monoclinic tungsten dioxide was studied in r2SCAN+U (remark: the magnetic order is undecided), where its net magnetic moment μ equals 0.0 Bohr magnetons per atom. Within r2SCAN, Ir₃Hf₅ (No. 178) is found to have a net magnetic moment μ of 0.0 Bohr magnetons per atom. AlZnTm (No. 194) was studied in r2SCAN (remark: 4f moments left out), where its net magnetic moment μ equals 0.0 Bohr magnetons per atom. Within r2SCAN, Ba2Zr3ReF20 (P1) (remark: the magnetic order is undecided) is found to have a net magnetic moment μ of 0.1 Bohr magnetons per atom. Within r2SCAN+rVV10, Nb₄Sr₅O₁₅ (No. 165) is found to have a net magnetic moment μ of 0.0 Bohr magnetons per atom. Rh₇B₃ (No. 186) was studied in revTPSS, where its net magnetic moment μ equals 0.0 Bohr magnetons per atom. Within HSE06, stannite InZn₂CuS₄ is found to have a net magnetic moment μ of 0.0 Bohr magnetons per atom. Within r2SCAN+rVV10, iron trialuminide (FeAl₃) (No. 136) is found to have a net magnetic moment μ of 0.0 Bohr magnetons per atom. SrB₂S₄ (No. 14) was studied in r2SCAN+rVV10, where its net magnetic moment μ equals 0.0 Bohr magnetons per atom. magnesium hydrogen selenite (Mg(HSeO₃)₂) (No. 14) was studied in r2SCAN+rVV10, where its net magnetic moment μ equals 0.0 Bohr magnetons per atom. Within r2SCAN, Sr2Pd12Ga7 (P-6) is found to have a net magnetic moment μ of 0.0 Bohr magnetons per atom. BiSb₁₅Br₄₈ (No. 8) was studied in HSE06+D3, where its net magnetic moment μ equals 0.0 Bohr magnetons per atom. PbCaCl₄ (No. 12) was studied in r2SCAN+rVV10, where its net magnetic moment μ equals 0.0 Bohr magnetons per atom. Within r2SCAN, Lu₅S₂ (No. 15) is found to have a net magnetic moment μ of 0.0 Bohr magnetons per atom. Sn₈Pd₄₀Y₇La (No. 139) was studied in r2SCAN, where its net magnetic moment μ equals 0.0 Bohr magnetons per atom. Within r2SCAN, CsCl-type osmium monosilicide is found to have a net magnetic moment μ of 0.0 Bohr magnetons per atom.